Calculated properties

HSE06+D3 gives C4H12Sb10S8 [P-1, no. 2] (at a pressure of 2 GPa) a calculated lowest direct band-gap energy E_dir of 1.539 eV. DFT-r2SCAN gives Y5Rh2O12 [C2/m] (at 8 GPa) a volume of 12.5 Å^3/atom. DFT-r2SCAN predicts that MnLaGe [Pmmn, no. 59] (up-down-up-down spin configuration) (remark: doubtful) has an energy relative to the ferromagnetically initialized state of -152.6 meV per Mn atom. PET-OMat-S (machine-learned potential) gives BaMgAu2As2 [P-3m1] an E_f of -0.64 eV per atom. TASK gives 1T-SnS2 ([1-100]–[11-20] shear strain: +2.4%) a CBM effective mass of 0.50 mₑ. SevenNet-l3i5 (machine-learned potential) gives CaAgBr4 [I4/mcm] a bulk modulus B of 26 GPa. DFT-r2SCAN predicts that Zn2Mg2CaSrGe4 [C222, no. 21] (+1% [001] uniaxial strain) has an energy difference ΔE with respect to the unstrained lattice of 0.392 meV/atom and a uniaxial normal stress (compression negative) of 0.693 GPa. PET-MAD-S 1.6 (machine-learned potential) gives Mg5Zn3 [Cmmm] an E_f of -0.06 eV per atom. DFT-HSE06 predicts that Ag3Pt6Rh [P3m1, no. 156] (remark: doubtful) has a volume of 15.7 Å^3/atom. r2SCAN+D3(BJ) gives C10H12P2O4 [P-1, no. 2] (at a pressure of 2 GPa) a volume strain ε_V of -12.18 %. vdW-DF-C09 gives Sn2Rh [Fm-3m, no. 225] a DOS within ~0.2 eV of E_F of 0.414 states/eV per atom, an average band velocity magnitude at E_F of 7.980 10⁵ m/s, a shear modulus (VRH average) of 31.55 GPa, a modulus of elasticity (Hill average) of 86.28 GPa, an elastic stiffness coefficient c11 of 157.6 GPa and an elastic stiffness coefficient c12 of 83.90 GPa. PET-MAD-S 1.6 (machine-learned potential) gives Zr3GeP [Cmcm] (remark: doubtful: it relaxed to a cell whose proportions differ from the given one's by over 8%) an E_f of -1.07 eV per atom.